aktashite (Cu₆Hg₃As₄S₁₂), uniaxially strained by -3% along [0001] | r2SCAN+D3(BJ) | calculated direct gap Eg,dir: 0.628 eV
HfSnGe2O8 [Cmm2], +1.5% biaxial strain in the (001) plane | PBEsol | calculated direct gap Eg,dir: 1.643 eV